Computed values

| crystal | symmetry | theory | magnetic moment [μB/atom] |
|---|---|---|---|
| orthorhombic LaIn5 | Cmmm | r2SCAN | 0.00 |